DFT results

With r2SCAN, we obtain for In3NAs2 in P3m1 (at 1 GPa) a volume per atom of 23.6 Å3/atom.

Calculations on Ca₂ScTaO₆ in #123 with PBEsol (remark: doubtful) yield an electron effective mass of 0.42 m_0.

Calculations on GeIn₄STe₆ in #164 (ε_biax = -2% in the (0001) plane) with rev-vdW-DF2 yield a volume per atom of 28.9 Å3/atom.

With PET-OMAD-S (machine-learned potential), we obtain for Pb₆ZnSTe₆ in #160 (remark: without LO-TO splitting) a highest-frequency Γ mode without LO–TO splitting of 180 cm⁻¹.

Calculations on Zn₂SSe in #156 with PBEsol yield a volume per atom of 20.7 Å3/atom.

With HSE06, we obtain for RhSnTe in #14 (ε_biax = +3% in the (010) plane) a calculated bandgap of 0.61 eV.

Calculations on PdCuSn₄ in #123 ([001] axis strained uniaxially by +0.75%) with LDA yield an electronic density of states near the Fermi level (within about 0.2 eV) of 0.366 states/eV per atom.

Calculations on TlCu₃Se₂ in #12 (ε_biax = +3% in the (001) plane) with PET-MAD-S 1.6 (machine-learned potential) yield a volume per atom of 20.1 Å3/atom.

With rSCAN, we obtain for Nb₃VO₈ in #47 (remark: doubtful: it includes the strain energy of another functional's geometry) a formation enthalpy of -2.83 eV atom⁻¹.

With PBEsol+SOC, we obtain for NiAl₂S₄ in #12 a largest atomic spin magnetic moment of 0.992 Bohr magnetons and a maximum magnitude of the site-projected orbital moment of 0.087 Bohr magnetons.

With rVV10, we obtain for C₁₄H₁₈Ag₂Cl₄N₂ in #12 (ε_biax = +1.5% in the (001) plane) (remark: doubtful) a hole eff. mass (directional harmonic avg.) of 2.813 m_0.

With HSE06, we obtain for AuHg2GaSe3S in Cm a calculated E_g^dir of 0.484 eV.